Computed values

1. ordered PtSi$_{0.5}$Ge$_{0.5}$ [Pmc2$_1$], (010) face, 18.3-Å-thick slab: PBE mean distance to the nearest neighbour 2.430 Å, distance between the film's outermost nuclei 16.80 Å, shortest distance between two atoms 2.342 Å
2. SnGe5N8 [Pm]: PBEsol mean distance to the nearest neighbour 1.851 Å, lattice constant a 8.106 Å, lattice constant b 3.139 Å, lattice constant c 8.202 Å, β of the conventional cell 119.1 °, mean distance from Sn to its 4 nearest neighbours 1.992 Å